P42/nmc tetragonal HfO2, Lu on 6.25% of cation sites, compensating O vacancies on 1.56% of O sites, εxx = εyy = +2% referred to the polar phase's (001) plane, this phase's own lowest-energy orientation, one SQS realization, Hf30Lu2O63 by r²SCAN (remark: the same calculation in r2SCAN+rVV10 missed its lab check; the tetragonal cell is distorted, and is tetragonal only on average) → εr^S (static, mean) 26.4, static permittivity normal to the film at fixed strain, with its fourfold axis in the film's plane 27.4, minimum principal value of the static relative permittivity tensor at fixed strain 17.0, middle principal static relative permittivity at fixed strain 27.0, maximum principal static dielectric constant, strain-clamped 35.4
bulk AlSb (F-43m) in which 3.12% of the antimony sites are occupied by germanium (impurity density 5.4×10²⁰ cm⁻³), ordered neutral dopants, r2SCAN+rVV10 lattice parameters of the pristine host, spin-orbit coupling neglected by r²SCAN (remark: not checked against measurements) → valence band maximum relative to the Fermi level in the undoped crystal with the same hole density and a uniform neutralising background 0.174 eV
non-crystalline GeSe2, reaction Se-Se + CH3OH → Se-OCH3 + H-Se of one molecule with one Se-Se bond, minimum from a search over such bonds by r²SCAN+rVV10 (remark: barely checked against measurements; a learned potential made the glass; probably about 0.2 eV too low, to judge by coupled cluster on molecules; a higher saddle may lie on the way) → TS energy (relative to the isolated molecule and bare glass) 1.30 eV
bare buckled-dimer Ge(100), p(2×2) cell, following sulfur adsorption to 3.1 × 10¹⁴ cm⁻², simulation cell with a 1.28 nm² cross-section parallel to the surface by r²SCAN+rVV10 (remark: a rebuilt layer, which a real surface needn't reach; from a provisional projection) → avg. ICOHP (Ge–Ge back bonds, intact), before modification, surface Ge binding 2 added S -4.96 eV, mean ICOHP of the intact Ge–Ge back bonds after modification, for surface Ge bonded to 2 added S -5.18 eV
freestanding 1T-HfS2 monolayer with one Sn adatom by HSE (remark: such values missed their lab check) → (+2/+1) charge transition level above the VBM 1.49 eV, (+2/+1) charge transition level below the CBM 0.69 eV, charge-state transition energy E(+2/+1) on the absolute vacuum scale -5.57 eV, (+1/0) charge transition level above the VBM 1.85 eV, (+1/0) charge transition level below the CBM 0.33 eV, charge-state transition energy E(+1/0) on the absolute vacuum scale -5.21 eV
reaction Ni(Cp)* → Ni(cyclo[CCHCHCHCH])* + H* on Si-terminated NiSi2(111) precovered with 15.6 Ni per nm², 1.15 nm² of surface per periodic cell by rev-vdW-DF2 (remark: this method missed its lab check on clean surfaces' barriers; it binds differently on the clean surface) → transition-state energy relative to that on the clean surface, both referenced to the gas phase -0.86 eV
a-InGaZnO4 (cooling rate 3 K/ps), O atom (bonded to 1 In, 2 Ga and 1 Zn; 3.07 Å from the defect) at interstitial H (charge +1; as a hydroxyl; nearest metals Ga at 2.5 Å, In at 2.7 Å, Ga at 2.9 Å, In at 3.1 Å and Zn at 3.1 Å) by r²SCAN (remark: such values missed their lab check; a learned potential made the glass) → NQCC C_Q for ¹⁷O -2.74 MHz, asymmetry parameter η of the electric field gradient tensor 0.68
otherwise uncovered (10-10) surface of GaN, reaction Al(CH3)2* + H* → AlCH3* + CH4(g) (elimination from an adsorbed fragment; the group's CH3 leaves with the other site's H) at two bonded surface atoms (Ga-H and N-Al(CH3)2), cell cross-section 1.32 nm² parallel to the surface by ωB97M-V//r²SCAN+rVV10 (remark: not checked against measurements; the surface rearranged as it relaxed) → activation barrier relative to the start of the reaction pathway 2.58 eV, reverse barrier from the adsorbed products 1.35 eV